1. electron-induced dipolar dissociation of gaseous SnH2Cl2 into H⁻ and SnHCl2⁺: CCSD(T)//ωB97X-D3(BJ) (remark: not checked against measurements) E_th (thermochemical, 0 K) 10.56 eV
2. otherwise H-covered Ge(001) with a (2×1) reconstruction, reaction Si4H10(g) → Si2H5* + Si2H5* (dissociative adsorption) at the two atoms of one dimer (bare Ge and bare Ge), lateral cell area of 2.56 nm²: transition-state theory on rev-vdW-DF2//r2SCAN+rVV10 (remark: r2SCAN+rVV10 missed its lab check on barriers) log10 r (r in s⁻¹ per free site), from the gas phase at 1 Torr and 300 °C 1.0, log10 r (r in s⁻¹ per free site), from the gas phase at 1 Torr and 400 °C 0.8, log10 r (r in s⁻¹ per free site), from the gas phase at 1 Torr and 500 °C 0.7, log k (base 10, s⁻¹) referenced to the adsorbed state, T = 300 °C 8.5, log k (base 10, s⁻¹) referenced to the adsorbed state, T = 400 °C 9.0, log k (base 10, s⁻¹) referenced to the adsorbed state, T = 500 °C 9.4
3. InGaZnO4 in a low-density amorphous state at 5.24 g/cm³, Ga atom (neighbours O at 1.81, 1.84 and 1.92 Å; nearest metal In at 2.99 Å; 1.82 Å from the defect) with the most spin in its sphere at an O vacancy (charge +1; the missing O was bonded to 2 Ga and 1 Zn; nearest metals Ga at 1.8 Å, Ga at 1.8 Å, Zn at 2.2 Å, Ga at 3.2 Å and In at 3.4 Å): DFT-r2SCAN (remark: a learned potential made the glass; this form is never the stable one in HSE06) s-like net spin within the atom's PAW radius 0.064 electrons, p-projected spin density integrated over the atomic PAW sphere 0.076 electrons, d contribution to the atomic spin moment inside the PAW sphere 0.015 electrons
4. beta-Ga2O3, point defect Al_Ga, tet. Ga position, uncharged, defect conc. 1E20 cm-3, directional avg.: HSE06 (partly with r2SCAN force constants) + T-matrix and Boltzmann transport (remark: the same calculation in r2SCAN missed its lab check) 200 K lattice thermal conductivity 25.8 W/m·K, 400 K lattice thermal conductivity 11.3 W/m·K, 600 K lattice thermal conductivity 7.40 W/m·K
5. diamond cubic Si, In_Si-Fe_i pair, charge 0, spin 3/2, about C2v symmetry, nucleus: In with 4 Si at 2.51 to 2.62 Å and 1 Fe at 2.74 Å, part of the defect, 2.74 Å from the atom with the most spin: r2SCAN on HSE06 geometries (remark: the isotropic part lacks core polarization; in a test radical the isotropic part was over 25% off the all-electron value) ¹¹⁵In isotropic hyperfine constant -11.4 MHz, anisotropic ¹¹⁵In hyperfine interaction constant b (A∥ = a + 2b) 18.8 MHz
6. gaseous GaBr3, name: gallium tribromide: ωB97M-V without VV10//ωB97X-D3(BJ) permanent dipole moment 0.01 D
7. wurtzite ZnO, point defect Au_Zn, charge 0, spin 1/2, about Cs symmetry, nucleus: O with 4 Zn at 1.98 to 2.00 Å, 3.02 Å from the atom with the most spin: r2SCAN on HSE06 geometries eQV_zz/h at the ¹⁷O nucleus 0.80 MHz, spin density integrated over the atom's Voronoi cell 0.038 electrons
8. gaseous TiCl3(NHMe)⁻, doublet, anion of: trichloro(methylamido)titanium: ωB97X-D3(BJ) central atom–ligand distance d(Ti–Cl) 2.318 Å, d(Ti–N) 1.901 Å, smallest ∠(Cl–Ti–Cl) 110 deg, ∠(Cl–Ti–Cl)_max 113 deg, θ_min(Cl–Ti–N) 106 deg, max. bond angle Cl-Ti-N 108 deg
9. the reaction cyclo[C(C(C)(CH))CCC(CH3)(O)CHCH]* + O* → cyclo[C(C(C)2)CCC(CH3)(O)CHCH]* + OH* on Ru(10-11): harmonic transition-state theory on rev-vdW-DF2 (remark: this method missed its lab check on barriers) log10 of the forward rate constant in s⁻¹ at 200 °C, per site at unit coverages -5.6, log10 of the forward rate constant in s⁻¹ at 300 °C, per site at unit coverages -2.3, log10 of the forward rate constant in s⁻¹ at 400 °C, per site at unit coverages 0.1, 300 °C reverse rate constant per site at unit coverages, log10(k/s⁻¹) 4.7
10. an adlayer of NO on Mo(111), 1.2 nm² cell: RPBE//rev-vdW-DF2 (remark: the surface itself rearranges) average chemisorption or physisorption energy per adsorbate at 15.8 per nm², negative if bound -1.77 eV
11. pristine (100) surface of TiN, reaction Ru(EtCp)2 → C14H17Ru* + H* (by C-H scission, on the surface's metal atoms; Ru(EtCp)2 = bis(ethylcyclopentadienyl)ruthenium) at a full inhibitor layer of benzotriazole (bound by benzotriazole → C6H4N3* + ½ H2; 5.0 per nm²), less one molecule per cell,, 1.78 nm² slab cell, gas phase at 10 Pa: transition-state theory on optB88-vdW//r2SCAN+rVV10 (remark: not checked against measurements; from a constrained structure, not a true saddle; with estimated vibrations) Arrhenius activation energy of the reaction from the adsorbed state at 250 °C 3.49 eV, lg(k/s⁻¹) for the reaction starting from the adsorbed state, 250 °C -20.1, log10 of the reaction probability per impingement at T = 250 °C -31.5
12. Mg-substituted polar orthorhombic Hf0.5Zr0.5O2 with Mg on 3.12% of cation sites and 1.56% of the O sites vacant to compensate it, film orientation (111), biaxial strain -3%, one Zr16Hf15MgO63 SQS, switching path: uniform, polar ↔ spacer layer swap: DFT-r2SCAN (remark: the same calculation in r2SCAN+rVV10 missed its lab check; real films switch at far lower fields) intrinsic E_c from the steepest slope of the path (forward) 10.5 MV/cm, intrinsic coercive field for backward switching, from the steepest slope of the energy path 6.1 MV/cm